{"formula": "otherwise clean Si(001)-2×1 with an in-plane strain of −3.0%", "case": "reaction SiH2Cl* → SiH2* + Cl* (decomposition of an adsorbed fragment; the group's Cl moves to a surface Si atom that is three or more bonds from its site, and its Si atom bonds to a surface Si atom that is two bonds from its site) at the two atoms of one dimer (Si-SiH2Cl and Si-Cl), surface cell area 2.22 nm²", "xc": "transition-state theory on r²SCAN+rVV10", "remark": "this method missed its lab check on barriers; a state with two lone dangling bonds may have a lower, spin-polarized form", "common logarithm of the reaction rate constant over the barrier (s⁻¹) at T = 400 °C": 8.1, "common logarithm of the reaction rate constant over the barrier (s⁻¹) at T = 600 °C": 8.9, "common logarithm of the reaction rate constant over the barrier (s⁻¹) at T = 800 °C": 9.4, "common logarithm of the reaction rate constant over the barrier (s⁻¹) at T = 1000 °C": 9.8}